{"formula": "tetragonal Ni4Cu3", "sg": "#139", "xc": "PBEsol", "density of states within about 0.4 eV of the Fermi energy [states/eV per atom]": 1.157, "spin polarization around the Fermi energy [%]": -40.91, "highest spin moment of any atom [μ_B]": 0.446}
{"formula": "monoclinic GeSb2Se4", "sg": "#8", "xc": "r2SCAN+rVV10", "remark": "doubtful: the gap is so narrow that the bands may be inverted", "m_e* [m0]": 0.67}
{"formula": "BaAsF", "sg": "Cmcm", "case": "(001) surface, 10.8 Å film", "xc": "optPBE-vdW", "remark": "doubtful: it includes the strain energy of another functional's geometry", "E_surf [J/m²]": 0.52}
{"formula": "tetragonal Pt4Ag5", "sg": "#139", "case": "(100) face, 8.5 Å film", "xc": "PBEsol", "E_vac − E_F [eV]": 4.74}